DFT results

Compound  Symmetry  Method  Result
Sc2HfTaN4  P2/m  DFT-r2SCAN  second-order elastic constant C46 29.7 GPa
β1-NiZn  P4/mmm  DFT-r2SCAN  second-order elastic constant C11 258 GPa; second-order elastic constant C12 100 GPa; second-order elastic constant C13 157 GPa; second-order elastic constant C33 197 GPa; second-order elastic constant C44 123 GPa; second-order elastic constant C66 80.0 GPa